First-principles data

When Hf2WZn (space group P4/mmm) is calculated with DFT (r2SCAN), the absorption of a small sphere in water (400 to 700 nm) is 12 μm²/μm³ and the absorption of a small sphere in water (700 to 1350 nm) is 7.6 μm²/μm³. When intermetallic Ca2MgAg5 (space group I4/mmm) is calculated with DFT (r2SCAN), the absorption of a small sphere in water (400 to 700 nm) is 26 μm²/μm³ and the absorption of a small sphere in water (700 to 1350 nm) is 4.0 μm²/μm³. We ran DFT (r2SCAN) on intermetallic CaMg5Sn2 (space group Immm) and found that its absorption of a small sphere in water (400 to 700 nm) is 10 μm²/μm³ and its absorption of a small sphere in water (700 to 1350 nm) is 3.4 μm²/μm³. When Y2AuO4 (yttrium gold oxide) (space group I4/mmm) is calculated with DFT (r2SCAN), the absorption of a small sphere in water (400 to 700 nm) is 4.4 μm²/μm³ and the absorption of a small sphere in water (700 to 1350 nm) is 32 μm²/μm³. We ran DFT (r2SCAN) on intermetallic La3Ni2Zn7 (space group R-3m) and found that its absorption of a small sphere in water (400 to 700 nm) is 15 μm²/μm³ and its absorption of a small sphere in water (700 to 1350 nm) is 4.4 μm²/μm³. When intermetallic Mg5GaSn6 (space group Cmmm) is calculated with DFT (r2SCAN), the absorption of a small sphere in water (400 to 700 nm) is 7.3 μm²/μm³ and the absorption of a small sphere in water (700 to 1350 nm) is 2.2 μm²/μm³. We ran DFT (r2SCAN) on Sm3Ru (space group Pnma) and found that its absorption of a small sphere in water (400 to 700 nm) is 13 μm²/μm³ and its absorption of a small sphere in water (700 to 1350 nm) is 5.0 μm²/μm³. We ran DFT (r2SCAN) on Sc4Ag2InGa (space group R-3m) and found that its absorption of a small sphere in water (400 to 700 nm) is 19 μm²/μm³ and its absorption of a small sphere in water (700 to 1350 nm) is 7.4 μm²/μm³. When Ti3Ru4Zn (space group R-3m) is calculated with DFT (r2SCAN), the absorption of a small sphere in water (400 to 700 nm) is 6.8 μm²/μm³ and the absorption of a small sphere in water (700 to 1350 nm) is 4.5 μm²/μm³. When TiCuGaSi (titanium copper gallium silicide) (space group P4/nmm) is calculated with DFT (r2SCAN), the absorption of a small sphere in water (400 to 700 nm) is 13 μm²/μm³ and the absorption of a small sphere in water (700 to 1350 nm) is 6.8 μm²/μm³. When intermetallic VPdCu (space group P4/nmm) is calculated with DFT (r2SCAN), the absorption of a small sphere in water (400 to 700 nm) is 12 μm²/μm³ and the absorption of a small sphere in water (700 to 1350 nm) is 4.2 μm²/μm³. We ran DFT (r2SCAN) on SrPt3O4 (strontium platinum oxide) (space group Pm-3n) and found that its absorption of a small sphere in water (400 to 700 nm) is 18 μm²/μm³ and its absorption of a small sphere in water (700 to 1350 nm) is 8.0 μm²/μm³. When IrAl5 (space group I4/mcm) is calculated with DFT (r2SCAN), the absorption of a small sphere in water (400 to 700 nm) is 9.1 μm²/μm³ and the absorption of a small sphere in water (700 to 1350 nm) is 3.7 μm²/μm³. We ran DFT (r2SCAN) on intermetallic SrMg4Ni (space group Pmma) and found that its absorption of a small sphere in water (400 to 700 nm) is 20 μm²/μm³ and its absorption of a small sphere in water (700 to 1350 nm) is 5.6 μm²/μm³. When intermetallic Au2Al (space group Pnma) is calculated with DFT (r2SCAN), the absorption of a small sphere in water (400 to 700 nm) is 13 μm²/μm³ and the absorption of a small sphere in water (700 to 1350 nm) is 3.6 μm²/μm³. When Ba3Ca4Ag4 (space group Immm) is calculated with DFT (r2SCAN), the absorption of a small sphere in water (400 to 700 nm) is 49 μm²/μm³ and the absorption of a small sphere in water (700 to 1350 nm) is 6.2 μm²/μm³. When intermetallic YMg4Rh (space group Pmma) is calculated with DFT (r2SCAN), the absorption of a small sphere in water (400 to 700 nm) is 22 μm²/μm³ and the absorption of a small sphere in water (700 to 1350 nm) is 5.0 μm²/μm³. When CrFeNi2 (space group I-4m2) is calculated with DFT (r2SCAN), the absorption of a small sphere in water (400 to 700 nm) is 9.3 μm²/μm³ and the absorption of a small sphere in water (700 to 1350 nm) is 2.9 μm²/μm³. When Y6RuRh5 (space group Cmmm) is calculated with DFT (r2SCAN), the absorption of a small sphere in water (400 to 700 nm) is 23 μm²/μm³ and the absorption of a small sphere in water (700 to 1350 nm) is 6.2 μm²/μm³. We ran DFT (r2SCAN) on BaSrAu2P2 (barium strontium gold phosphide) (space group P-3m1) and found that its absorption of a small sphere in water (400 to 700 nm) is 12 μm²/μm³ and its absorption of a small sphere in water (700 to 1350 nm) is 3.0 μm²/μm³. When intermetallic FrInBi2 (space group C2/c) is calculated with r2SCAN+rVV10, the absorption of a small sphere in water (400 to 700 nm) is 11 μm²/μm³ and the absorption of a small sphere in water (700 to 1350 nm) is 3.1 μm²/μm³. When Pd2Ag2Ga7 (space group C2/m) is calculated with DFT (r2SCAN), the absorption of a small sphere in water (400 to 700 nm) is 10 μm²/μm³ and the absorption of a small sphere in water (700 to 1350 nm) is 2.8 μm²/μm³. When intermetallic WPd5Cu4 (space group P4/mmm) is calculated with DFT (r2SCAN), the absorption of a small sphere in water (400 to 700 nm) is 15 μm²/μm³ and the absorption of a small sphere in water (700 to 1350 nm) is 4.1 μm²/μm³. We ran DFT (r2SCAN) on Ag2S (silver sulfide) (space group P212121) and found that its absorption of a small sphere in water (400 to 700 nm) is 7.0 μm²/μm³ and its absorption of a small sphere in water (700 to 1350 nm) is 2.0 μm²/μm³. We ran DFT (r2SCAN) on Y3Sc3ReTe2 (yttrium scandium rhenium telluride) (space group P-62m) and found that its absorption of a small sphere in water (400 to 700 nm) is 18 μm²/μm³ and its absorption of a small sphere in water (700 to 1350 nm) is 5.6 μm²/μm³. We ran DFT (r2SCAN) on intermetallic Ca2Rh4InSn3 (space group P-4m2) and found that its absorption of a small sphere in water (400 to 700 nm) is 26 μm²/μm³ and its absorption of a small sphere in water (700 to 1350 nm) is 5.2 μm²/μm³. When intermetallic SrCuAu2 (space group R-3m) is calculated with DFT (r2SCAN), the absorption of a small sphere in water (400 to 700 nm) is 25 μm²/μm³ and the absorption of a small sphere in water (700 to 1350 nm) is 4.1 μm²/μm³. When intermetallic Cu7ZnAl4 (space group P-1) is calculated with DFT (r2SCAN), the absorption of a small sphere in water (400 to 700 nm) is 13 μm²/μm³ and the absorption of a small sphere in water (700 to 1350 nm) is 4.9 μm²/μm³. We ran DFT (r2SCAN) on Hf4ZrC4 (space group I4/m) and found that its absorption of a small sphere in water (400 to 700 nm) is 16 μm²/μm³ and its absorption of a small sphere in water (700 to 1350 nm) is 6.1 μm²/μm³. When intermetallic MgNiPdAl (space group F-43m) is calculated with DFT (r2SCAN), the absorption of a small sphere in water (400 to 700 nm) is 26 μm²/μm³ and the absorption of a small sphere in water (700 to 1350 nm) is 5.9 μm²/μm³. We ran DFT (r2SCAN) on LaPd2SnSb (lanthanum palladium tin antimonide) (space group P4/nmm) and found that its absorption of a small sphere in water (400 to 700 nm) is 20 μm²/μm³ and its absorption of a small sphere in water (700 to 1350 nm) is 8.6 μm²/μm³. When Sc2InB2 (scandium indium boride) (space group Cmmm) is calculated with DFT (r2SCAN), the absorption of a small sphere in water (400 to 700 nm) is 15 μm²/μm³ and the absorption of a small sphere in water (700 to 1350 nm) is 7.7 μm²/μm³.